Computed values

Ga2In2Mg in P4/mbm, No. 127, (100) surface, 7.2 Å film / PBEsol / E_vac − E_F: 4.01 eV
PdTiGe in P63mc, No. 186, (11-20) surface, 8.4 Å film / HSE06 (remark: doubtful: it includes the strain energy of another functional's geometry) / surface energy σ: 1.80 J/m2
SnSb2Te4 in R-3m, No. 166, Au on the Sb site, 1 in 8 / HSE06 (remark: doubtful: it includes the strain energy of another functional's geometry) / substitutional energy: 0.92 eV
MgPb4Se5 in C2/m, (100) surface, 18.3 Å film / r2SCAN+SOC (remark: doubtful: it includes the strain energy of another functional's geometry) / surface energy σ: 0.32 J/m2
HfTa3C2As2 in P3m1, (11-20) surface, 5.0 Å film / rev-vdW-DF2 / D(E) averaged from about 0.2 eV below to about 0.2 eV above E_F: 0.534 states/eV per atom
Ni4LaSi2 in I4/mcm, No. 140, (101) surface, 5.1 Å film / HSE06 / E_vac − E_F: 3.36 eV
CuPd6Ba2P in R-3m, No. 166, Zn on the Cu site, 1 in 4 / HISS / D(E) averaged from about 0.4 eV below to about 0.4 eV above E_F: 0.309 states/eV per atom
Cu2PdSc8 in C2/m, No. 12, (110) surface, 8.9 Å film / r2SCAN / ⟨d_NN⟩: 2.625 angstrom / slab thickness d between the centres of the outermost atoms: 8.377 angstrom / shortest nearest-neighbor distance: 2.565 angstrom